First-principles data

[HSE06] NaLi2CeCl6 (sodium lithium cerium chloride) (space group No. 146): sizes of the largest moments within atomic spheres (Ce) = 0.98 μB